Simulation summary

Compound, Space group, Functional, Cell volume per atom [Å^3/atom]
GaAs2, Pa-3, DFT-LDA, 19.7